DFT results

With r2SCAN, we obtain for tetragonal ordered Sn0.5Ge0.5O2 (I41md, no. 109) (biaxially strained by +3% in the (001) plane, cell otherwise fixed) a m_h* (harmonic average over directions) of 1.515 m_e.
With LDA, we obtain for tetragonal SiCO4 (P4/nbm, no. 125) a m_h* (harmonic average over directions) of 1.690 m_e.
Calculations on CdMg3S3Se (P3m1) with GLLB-SC yield a m_h* (harmonic average over directions) of 0.707 m_e.
With PBE, we obtain for Pb3CdSSe3 (R3m) a m_h* (harmonic average over directions) of 0.222 m_e, a G_VRH of 21.79 GPa, an E_Hill of 57.31 GPa, an elastic constant C11 of 78.26 GPa and an elastic constant C12 of 39.36 GPa.
With rVV10, we obtain for Ge2Sc2Te5 (P-3m1) a m_h* (harmonic average over directions) of 0.797 m_e.
With GLLB-SC, we obtain for cubic BaZrO3 (Pm-3m, no. 221) (under uniaxial strain of -1.2% in the [111] direction) a m_h* (harmonic average over directions) of 1.502 m_e.
With PBE+D3(BJ), we obtain for LiAlTe2 (R3m) a m_h* (harmonic average over directions) of 0.417 m_e, a G_VRH of 15.54 GPa, an E_Hill of 40.31 GPa, an elastic constant C11 of 64.11 GPa and an elastic constant C12 of 27.34 GPa.
With vdW-DF-C09, we obtain for orthorhombic KLi2AuO2 (Ama2, no. 40) a m_h* (harmonic average over directions) of 0.864 m_e and an energy relative to the I4mm ordering of 178.3 meV atom⁻¹.
With PBE+D3(BJ), we obtain for rhombohedral NaInCl4 (R-3m, no. 166) (external pressure of 1.5 GPa) (remark: doubtful) a m_h* (harmonic average over directions) of 1.634 m_e.
Calculations on rhombohedral ordered ZnSe0.25Te0.75 (R3m, no. 160) with PBE yield a m_h* (harmonic average over directions) of 0.165 m_e.
With optB88-vdW, we obtain for a sheet of ZrSSe (+3% biaxial strain in its plane) a m_h* (harmonic average over directions) of 0.226 m_e, an elastic strain energy of 19.02 meV atom⁻¹ and an average in-plane stress (tensile positive) of 2.365 N/m.
With PBEsol, we obtain for orthorhombic BaPbZr2O6 (Pmm2, no. 25) (remark: doubtful) a m_h* (harmonic average over directions) of 1.698 m_e.